Simulation summary

Q: What does PET-OMAD-S (machine-learned potential) give for trigonal TaSi5C6 [P3m1] (remark: doubtful: the cell is unstable against strain in DFT)?
A: The compression modulus is 209 GPa.

Task: estimate the GW (G0W0@PBE) result for rhombohedral platinum disulfide [R-3m] (-1.2% biaxial strain in the (0001) plane).
Answer: calculated direct band gap 1.466 eV

Q: What does DFT-PBEsol give for Ti4TaPd3 [P4/mmm]?
A: The compression modulus is 168 GPa.

Q: What does DFT-HSE06 give for Hf3TaCN3 [P4/mmm]?
A: The DOS within ~0.2 eV of E_F is 0.281 states/eV per atom.

Task: estimate the SevenNet-l3i5 (machine-learned potential) result for MgZrIrRh [F-43m].
Answer: compression modulus 162 GPa

Q: What does PET-OMat-S (machine-learned potential) give for trigonal ordered Cs0.5Rb0.5ZnBi [P-3m1]?
A: The wavenumber of the lowest-lying optical phonon at the Brillouin zone centre (negative if imaginary) is 24.42 cm^-1.

Q: What does DD-RSH-CAM give for monoclinic ordered Mg0.5Zn0.5Zr0.5Ti0.5N2 [P2/m]?
A: The calculated band gap E_g is 2.0 eV.

Q: What does DFT-r2SCAN give for InGa6N7 [R3m]?
A: The hole conductivity effective mass (directional harmonic mean) is 0.586 m_0.

Q: What does HSE12s+SOC give for tetragonal Y4AgIn [P4/mmm]?
A: The DOS within ~0.2 eV of E_F is 1.145 states/eV per atom.

Task: estimate the PBEsol+DMFT result for tetragonal Y3Fe2In [P4/mmm].
Answer: calculated band gap E_g 0.0 eV

Task: estimate the rigid-ion Morse (force field) result for SrMgO2 [P3121].
Answer: polycrystalline shear modulus in the Voigt-Reuss-Hill approximation 21.07 GPa, Hill-averaged Young's modulus 58.00 GPa, elastic tensor component C11 118.2 GPa, elastic tensor component C12 79.53 GPa, elastic tensor component C13 56.88 GPa and elastic tensor component C33 95.11 GPa

Task: estimate the DFT-PBEsol result for orthorhombic NbW2Mo3 [Amm2].
Answer: wavenumber of the lowest-lying optical phonon at the Brillouin zone centre (negative if imaginary) 125.0 cm^-1, electron-phonon coupling parameter 0.273 and electron MFP at 300 K 17.81 nm

Q: What does PET-OMAD-S+D3(BJ) (machine-learned potential) give for tetragonal LiPbP [P4/nmm]?
A: The ΔE_f is -0.3 eV atom⁻¹.

Task: estimate the PET-OMat-S (machine-learned potential) result for Ru4Al3Ge [P4/mmm].
Answer: compression modulus 198 GPa

Q: What does DFT-r2SCAN give for rhombohedral Ca3MoO6 [R-3]?
A: The calculated band gap E_g is 3.0 eV.

Q: What does DFT (LDA) give for cubic TiRuIrGa [F-43m]?
A: The VRH Poisson's ratio is 0.293, the aggregate compressional wave velocity V_P is 5.915 km s⁻¹, the transverse acoustic velocity v_T in polycrystalline form is 3.200 km s⁻¹ and the Θ_D (elastic) is 446.2 K.

Q: What does DFT-HSE06 give for monoclinic Rb3BAs2 [C2/c]?
A: The calculated band gap E_g is 2.0 eV.

Q: What does B1WC give for orthorhombic K2PtSb2 [Cmcm]?
A: The calculated band gap E_g is 1.4 eV.

Task: estimate the SevenNet-l3i5 (machine-learned potential) result for tetragonal ZrZnGe2 [P4/nmm].
Answer: compression modulus 110 GPa

Task: estimate the DFT (LDA) result for tetragonal Sc2ZrIn [P4/mmm].
Answer: elastic tensor component C13 71.69 GPa, elastic tensor component C33 101.0 GPa, elastic tensor component C44 75.98 GPa, VRH Poisson's ratio 0.269, aggregate compressional wave velocity V_P 4.959 km s⁻¹ and transverse acoustic velocity v_T in polycrystalline form 2.789 km s⁻¹

Q: What does optPBE-vdW give for WMoIrCo [Pmmm]?
A: The wavenumber of the lowest-lying optical phonon at the Brillouin zone centre (negative if imaginary) is 115.0 cm^-1.

Q: What does DFT-PBEsol give for Ti2In [P63/mmc]?
A: The elastic tensor component C33 is 230.3 GPa, the elastic tensor component C44 is 50.83 GPa, the intraband plasma frequency ω_p (isotropic average) is 3.343 eV, the in-plane Drude plasma frequency is 2.465 eV, the Drude plasma energy ħω_p along the c axis is 4.623 eV and the directionally averaged resistivity–mean free path product is 10.43 10⁻¹⁶ Ω m².

Q: What does MS1 give for orthorhombic BaSrCu3O5 [Amm2]?
A: The DOS within ~0.2 eV of E_F is 0.318 states/eV per atom.

Task: estimate the rigid-ion Morse (force field) result for BaCaTiSnO6 [F-43m].
Answer: Θ_D (elastic) 556.2 K

Q: What does DFT (LDA) give for orthorhombic ordered Mg0.4Cd0.4Hg0.2Se [Imm2]?
A: The ΔE_f is -0.7 eV atom⁻¹.

Task: estimate the DFT-r2SCAN result for IrPb [P63/mmc].
Answer: lattice parameter a 4.141 angstrom, cell length c 5.662 angstrom, calculated density 15.78 g/cm3, mean nearest-neighbour (NN) spacing 2.778 angstrom and mean bond length at the Pb site for 6-fold coordination 2.778 angstrom
Experiment gives it a = 3.99 Å (NiAs type).

Q: What does HSE12s+SOC give for PtSb2 [Fm-3m]?
A: The wavenumber of the lowest-lying optical phonon at the Brillouin zone centre (negative if imaginary) is 109.7 cm^-1.

Task: estimate the DFT-r2SCAN result for tetragonal Fe2RuGa3 [P4/mmm] (remark: doubtful: it relaxed to a cell whose proportions differ from the given one's by over 8%).
Answer: transverse acoustic velocity v_T in polycrystalline form 1.962 km s⁻¹ and Θ_D (elastic) 280.9 K

Q: What does DFT-PBEsol give for tetragonal Co2AgSi2 [P4/mbm]?
A: The volume per atom is 12 Å^3/atom.

Task: estimate the r2SCAN+rVV10 result for trigonal Sn2PtTe6 [P-3m1].
Answer: calculated band gap E_g 0.0 eV

Task: estimate the WC result for tetragonal La2Mn2O3S2 [I4/mmm] (remark: not the ground state).
Answer: DOS within ~0.2 eV of E_F 0.216 states/eV per atom, spin polarisation of the electronic states near the Fermi level 41.02 % and largest on-site spin moment 4.318 Bohr magnetons

Task: estimate the DFT-PBEsol result for tetragonal NiAgSn [I4/mmm].
Answer: volume per atom 17 Å^3/atom